DFT results

As dangling bond (backed by one Al, one Ga and one In) with added SH near the interface of Al2O3 on As-terminated In0.5Ga0.5As(001), 0.8 Å inside In0.5Ga0.5As from interface 2, where its bottom As-terminated (001) surface meets Al2O3
functional: DFT-HSE06
remark: one site in one model; the carrier is trapped on other atoms nearby; the site was built around H, so may be tight; a lower structure may be missing; the passivant also bonds to other atoms; includes a wider rearrangement of the stack; a nearby site is lower; a lower state of another sort isn't counted; not checked against measurements
BE relative to a free SH radical (positive = bound), charge state 0 initial and final: 1.97 eV

Si dangling bond with three N back-bonds and added SH near the Si3N4 interface on the polar faces of GaN, 1.0 Å from the N-face GaN (000-1) interface (interface 2) into the amorphous Si3N4
functional: HISS
remark: one site in one model; the site was built around H, so may be tight; a lower structure may be missing; the passivant also bonds to other atoms; a nearby site is lower; a lower state of another sort isn't counted; not checked against measurements
BE relative to a free SH radical (positive = bound), charge state 0 initial and final: 2.81 eV
binding energy (positive if bound) relative to a free SH radical, Fermi level at the CBM of GaN: 2.54 eV